Computed values

monoclinic Bi₂Mn₂Ca (P2₁/m, No. 11) by DFT-HSE06 (remark: not the ground state) -> computed band gap 0.0 eV